formula	symmetry	method	remark	result
Al₂SnSe	I4̄2d, #122	PET-OMAD-S (machine-learned potential)	-	c44 27.73 GPa; polycrystalline Poisson's ratio ν (Hill average) 0.299; polycrystalline longitudinal sound velocity 4.469 km s⁻¹; polycrystalline shear wave velocity 2.392 km s⁻¹; Debye temperature from elastic wave velocities 266.3 K
Ba₂Zn₂SiGa	P6̄m2, #187	PET-MAD-S 1.6 (machine-learned potential)	-	c44 23.52 GPa; polycrystalline Poisson's ratio ν (Hill average) 0.274; polycrystalline longitudinal sound velocity 3.620 km s⁻¹; polycrystalline shear wave velocity 2.021 km s⁻¹; Debye temperature from elastic wave velocities 221.6 K
K₂Ag₂SeTe	P6̄m2, #187	N12	-	c44 10.75 GPa; polycrystalline Poisson's ratio ν (Hill average) 0.267; polycrystalline longitudinal sound velocity 3.106 km s⁻¹; polycrystalline shear wave velocity 1.752 km s⁻¹; Debye temperature from elastic wave velocities 187.3 K
LaAl	Pm3̄m, #221	DFT-PBEsol	-	c44 53.83 GPa; polycrystalline Poisson's ratio ν (Hill average) 0.252; polycrystalline longitudinal sound velocity 4.344 km s⁻¹; polycrystalline shear wave velocity 2.500 km s⁻¹; Debye temperature from elastic wave velocities 277.6 K
KNaAsH	P3m1, #156	MACE-MPA-0 (machine-learned potential)	-	c44 5.15 GPa; polycrystalline Poisson's ratio ν (Hill average) 0.323; polycrystalline longitudinal sound velocity 3.610 km s⁻¹; polycrystalline shear wave velocity 1.845 km s⁻¹; Debye temperature from elastic wave velocities 210.0 K
Au₃InSnBi	R3, #146	PET-OMAD-S (machine-learned potential)	-	c44 9.57 GPa; polycrystalline Poisson's ratio ν (Hill average) 0.445; polycrystalline longitudinal sound velocity 2.764 km s⁻¹; polycrystalline shear wave velocity 0.872 km s⁻¹; Debye temperature from elastic wave velocities 104.7 K
MnAg₂AuS₄	I4̄2m, #121	MACE-MPA-0 (machine-learned potential)	doubtful: it relaxed to a cell whose proportions differ from the given one's by over 8%	c44 14.25 GPa; maximum zone-centre vibrational frequency of the computational cell 344.7 cm⁻¹; ΔH_mix relative to MnAg₃S₄ (I4̄2m) and MnAu₃S₄ (I4̄2m) -1.440 meV atom⁻¹; polycrystalline Poisson's ratio ν (Hill average) 0.413; polycrystalline longitudinal sound velocity 3.644 km s⁻¹; polycrystalline shear wave velocity 1.401 km s⁻¹
CsKBr₂	R3̄m, #166	PET-MAD-S 1.6 (machine-learned potential)	-	c44 11.36 GPa; polycrystalline Poisson's ratio ν (Hill average) 0.259; polycrystalline longitudinal sound velocity 2.592 km s⁻¹; polycrystalline shear wave velocity 1.478 km s⁻¹; Debye temperature from elastic wave velocities 140.7 K
In3Ga2AlP6	P-4m2	GFN1-xTB (tight binding)	-	c44 40.04 GPa; polycrystalline Poisson's ratio ν (Hill average) 0.313; estimated Vickers hardness (empirical correlation) 4.640 GPa; polycrystalline longitudinal sound velocity 5.291 km s⁻¹; polycrystalline shear wave velocity 2.760 km s⁻¹; Debye temperature from elastic wave velocities 319.2 K
Hg₅S₄Te	P3m1, #156	Stillinger-Weber (force field)	-	c44 19.08 GPa; polycrystalline Poisson's ratio ν (Hill average) 0.353; polycrystalline longitudinal sound velocity 3.356 km s⁻¹; polycrystalline shear wave velocity 1.599 km s⁻¹; Debye temperature from elastic wave velocities 179.5 K
Mg2Cd5Se2Te5	R3m	SevenNet-0 (machine-learned potential)	-	c44 9.74 GPa; polycrystalline Poisson's ratio ν (Hill average) 0.367; polycrystalline longitudinal sound velocity 3.174 km s⁻¹; polycrystalline shear wave velocity 1.455 km s⁻¹; Debye temperature from elastic wave velocities 151.2 K
In₄Al₂As₃Bi₃	P3m1, #156	DFT-PBEsol	-	c44 15.52 GPa; polycrystalline Poisson's ratio ν (Hill average) 0.336; polycrystalline longitudinal sound velocity 3.308 km s⁻¹; polycrystalline shear wave velocity 1.645 km s⁻¹; Debye temperature from elastic wave velocities 175.3 K